Compound  Space group  Functional  Remark  Result  observed
Dy2AlGe  Amm2  DFT-r2SCAN  4f moments left out  site magnetic moment (max.) 0.10 Bohr magnetons; magnetic polarization J 0.00 T; magnitude of the spin polarisation P at the Fermi energy 0.00 %; energetic preference for ferromagnetism over the lowest-lying alternative ordering -10 meV per magnetic atom  -
CaRu₂IrB₂  Cmmm  DFT-r2SCAN  -  site magnetic moment (max.) 0.29 Bohr magnetons; magnetic polarization J 0.00 T; magnitude of the spin polarisation P at the Fermi energy 0.00 %; energetic preference for ferromagnetism over the lowest-lying alternative ordering -8 meV per magnetic atom  -
Fe₃Co₇  C2/m  DFT-r2SCAN  -  site magnetic moment (max.) 3.01 Bohr magnetons; magnetic polarization J 2.28 T; magnitude of the spin polarisation P at the Fermi energy 62 %; energetic preference for ferromagnetism over the lowest-lying alternative ordering 161 meV per magnetic atom  Fe3Co7 (Im-3m): saturation magnetisation 1.933 T (298 K)
GdRh2  Fd-3m  DFT-r2SCAN  -  site magnetic moment (max.) 7.13 Bohr magnetons; magnetic polarization J 1.54 T; magnitude of the spin polarisation P at the Fermi energy 5 %; energetic preference for ferromagnetism over the lowest-lying alternative ordering 17 meV per magnetic atom  saturation moment per atom 2.27 μB (cubic Laves)
LiSc₂Mg₈  I4/mmm  DFT-r2SCAN  the magnetic order is undecided  site magnetic moment (max.) 0.42 Bohr magnetons; magnetic polarization J 0.07 T; magnitude of the spin polarisation P at the Fermi energy 16 %; energetic preference for ferromagnetism over the lowest-lying alternative ordering 0.0 meV per magnetic atom  -
Rb2NaMnF6  I4/mmm  r2SCAN+U  the magnetic order is undecided  site magnetic moment (max.) 3.30 Bohr magnetons; magnetic polarization J 0.31 T; energetic preference for ferromagnetism over the lowest-lying alternative ordering 0.0 meV per magnetic atom  -
NaYIrO₄  Amm2  DFT-r2SCAN  the magnetic order is undecided  site magnetic moment (max.) 0.53 Bohr magnetons; magnetic polarization J 0.03 T; magnitude of the spin polarisation P at the Fermi energy 13 %; energetic preference for ferromagnetism over the lowest-lying alternative ordering -1 meV per magnetic atom  -
Ca2VO3  P-3m1  DFT-r2SCAN  -  site magnetic moment (max.) 2.15 Bohr magnetons; magnetic polarization J 0.00 T; energetic preference for ferromagnetism over the lowest-lying alternative ordering -136 meV per magnetic atom  -
PbNi₂V₂O₈  I4₁cd  r2SCANh  -  site magnetic moment (max.) 1.68 Bohr magnetons; magnetic polarization J 0.00 T; energetic preference for ferromagnetism over the lowest-lying alternative ordering -16 meV per magnetic atom  -
Y₂Ni  C2/m  DFT-r2SCAN  the magnetic order is undecided  site magnetic moment (max.) 0.09 Bohr magnetons; magnetic polarization J 0.08 T; magnitude of the spin polarisation P at the Fermi energy 27 %  -
Zr₂Zn₃Al  R-3m  DFT-PBEsol  the magnetic order is undecided  site magnetic moment (max.) 0.18 Bohr magnetons; magnetic polarization J 0.07 T; magnitude of the spin polarisation P at the Fermi energy 27 %; energetic preference for ferromagnetism over the lowest-lying alternative ordering 4 meV per magnetic atom  -
Ac₆IrO₁₂  R-3  DFT-r2SCAN  the magnetic order is undecided  site magnetic moment (max.) 1.24 Bohr magnetons; magnetic polarization J 0.10 T  -
HfMoO₄  Cmmm  r2SCAN0  the magnetic order is undecided  site magnetic moment (max.) 1.12 Bohr magnetons; magnetic polarization J 0.33 T; energetic preference for ferromagnetism over the lowest-lying alternative ordering 0.0 meV per magnetic atom  -
Sc₆Zr₂O  C2/m  DFT-r2SCAN  -  site magnetic moment (max.) 0.16 Bohr magnetons; magnetic polarization J 0.00 T; magnitude of the spin polarisation P at the Fermi energy 0.00 %; energetic preference for ferromagnetism over the lowest-lying alternative ordering -6 meV per magnetic atom  -
K₃FeO₃  C2/m  DFT-r2SCAN  -  site magnetic moment (max.) 3.51 Bohr magnetons; magnetic polarization J 0.00 T; energetic preference for ferromagnetism over the lowest-lying alternative ordering -93 meV per magnetic atom  -
HfVBr6  P-31m  r2SCAN+U  -  site magnetic moment (max.) 2.51 Bohr magnetons; magnetic polarization J 0.00 T; energetic preference for ferromagnetism over the lowest-lying alternative ordering -16 meV per magnetic atom  -